Calculated properties

CsPd₂Sb₂ (space group C2/m, no. 12) by r²SCAN → density 6.37 g/cm³, energy above competing phases -32 meV/atom, cohesive energy 3.36 eV/atom, states at Fermi level 0.28 per eV per atom
C₂Hf₃Sb₂ (space group R-3m, no. 166) by r²SCAN → density 10.00 g/cm³, energy above competing phases 0 meV/atom, cohesive energy 6.45 eV/atom, states at Fermi level 0.17 per eV per atom
Dy₂GaRu₂Si₃ (space group P2₁/m, no. 11) by GGA-PBEsol → density 8.09 g/cm³, energy above competing phases 35 meV/atom, states at Fermi level 0.40 per eV per atom
CMn₂ (space group Pnnm, no. 58) by r²SCAN → density 6.39 g/cm³, energy above competing phases -14 meV/atom, cohesive energy 4.77 eV/atom, states at Fermi level 0.45 per eV per atom
SrHf20Se12 (space group P21/m) by r²SCAN → density 10.53 g/cm³, energy above competing phases 33 meV/atom, cohesive energy 5.86 eV/atom, states at Fermi level 0.22 per eV per atom
B₂Gd₃N₃Ni₂ (space group I4/mmm, no. 139) by r²SCAN → density 8.73 g/cm³, energy above competing phases -3 meV/atom, cohesive energy 6.09 eV/atom, states at Fermi level 0.28 per eV per atom
AgCl₄HK₆O₁₂Pt₂S₄ (space group P1, no. 1) by r²SCAN → density 3.55 g/cm³, cohesive energy 3.97 eV/atom
ordered In₀.₆₂₅Ga₀.₃₇₅N (space group P-4, no. 81) by r²SCAN → density 6.70 g/cm³, energy above competing phases 39 meV/atom, cohesive energy 3.94 eV/atom
CuPd₂ (space group P-3m1, no. 164), nonmagnetic calculation by r²SCAN → density 11.00 g/cm³, cohesive energy 4.09 eV/atom, states at Fermi level 1.07 per eV per atom
RhPtGe4 (space group P4/mmm) by r²SCAN → density 9.32 g/cm³, energy above competing phases 84 meV/atom, cohesive energy 4.74 eV/atom, states at Fermi level 0.23 per eV per atom
Be₂LuSi₂Zr (space group P-3m1, no. 164) by r²SCAN → density 6.15 g/cm³, energy above competing phases 7 meV/atom, cohesive energy 5.21 eV/atom, states at Fermi level 0.28 per eV per atom
2H-silver aluminum oxide by r²SCAN → density 6.29 g/cm³, energy above competing phases -59 meV/atom, cohesive energy 5.22 eV/atom
HfN₅Sc₂Y₂ (space group R-3m, no. 166) by GGA-PBEsol → density 6.94 g/cm³, energy above competing phases 48 meV/atom, states at Fermi level 0.13 per eV per atom
hexagonal close-packed zirconium, nonmagnetic calculation by r²SCAN → density 6.44 g/cm³, cohesive energy 5.67 eV/atom, states at Fermi level 0.766 per eV per atom [measured: Zr (P63/mmc): density 6.506 g/cm³ (at STP), cohesive energy 6.33 eV per atom (sublimation energy)]
TiWTe4 (space group Pmn21) by r2SCAN+rVV10 → density 7.93 g/cm³, energy above competing phases 126 meV/atom, cohesive energy 4.23 eV/atom, states at Fermi level 0.44 per eV per atom
MoO₆Y₂ (space group P2/c, no. 13) by r2SCAN+U → density 5.51 g/cm³, energy above competing phases 8 meV/atom
CoPd5Te4 (space group C2) by r²SCAN → density 8.70 g/cm³, cohesive energy 3.73 eV/atom, states at Fermi level 0.401 per eV per atom
Al₆C₇CoNb₁₄ (space group P6₃/m, no. 176), nonmagnetic calculation by r²SCAN → density 6.58 g/cm³, cohesive energy 6.57 eV/atom, states at Fermi level 0.484 per eV per atom
As₇AtNd₈O₃₂ (space group P1, no. 1) by r²SCAN → density 6.16 g/cm³
HgW2SeS3 (space group P2/m) by r²SCAN → density 8.43 g/cm³, energy above competing phases 15 meV/atom, cohesive energy 4.67 eV/atom
NaRu₃Si₃Y (space group P4/nmm, no. 129) by r²SCAN → density 5.91 g/cm³, energy above competing phases 20 meV/atom, cohesive energy 5.51 eV/atom, states at Fermi level 0.24 per eV per atom
BiCa₉Li₂Ni₄O₃₂Si₈ (space group P1, no. 1) by r²SCAN → density 3.69 g/cm³, cohesive energy 5.84 eV/atom
CaNi4Zn9 (space group I4/mcm) by r²SCAN → density 7.20 g/cm³, energy above competing phases 51 meV/atom, cohesive energy 2.65 eV/atom, states at Fermi level 0.54 per eV per atom
Ag₇F₃₂MnO₈TiV₇ (space group P1, no. 1) by r²SCAN → density 4.43 g/cm³, energy above competing phases 22 meV/atom, cohesive energy 4.54 eV/atom
Al₃HgLiO₁₂Si₃ (space group P6₃, no. 173) by r²SCAN → density 3.36 g/cm³, energy above competing phases 67 meV/atom, cohesive energy 5.82 eV/atom
Hf₃InNi₄Sn₃Ta (space group P-4m2, no. 115) by r²SCAN → density 10.70 g/cm³, energy above competing phases 32 meV/atom, cohesive energy 5.35 eV/atom
LuNi₄Pd₅Ti₂ (space group P4/mmm, no. 123) by r²SCAN → density 10.31 g/cm³, energy above competing phases 114 meV/atom, cohesive energy 4.95 eV/atom, states at Fermi level 0.26 per eV per atom
Y2Hf2N3F2 (space group R-3m) by r²SCAN → density 8.62 g/cm³, energy above competing phases 147 meV/atom, cohesive energy 6.63 eV/atom, states at Fermi level 0.29 per eV per atom
Ga₃InSe₅ (space group P3m1, no. 156) by r2SCAN+rVV10 → density 5.30 g/cm³, energy above competing phases 23 meV/atom, cohesive energy 3.47 eV/atom
Sm3Y2Pt2Pb (space group P-42m) by r²SCAN → density 9.43 g/cm³, energy above competing phases 14 meV/atom, states at Fermi level 0.91 per eV per atom
Ag₂₅Bi₃O₁₈ (space group P-3, no. 147) by r²SCAN → density 8.21 g/cm³, energy above competing phases -7 meV/atom, cohesive energy 3.17 eV/atom
HfTa2B2C2 (space group P-6m2) by GGA-PBEsol → density 13.35 g/cm³, energy above competing phases 21 meV/atom, states at Fermi level 0.15 per eV per atom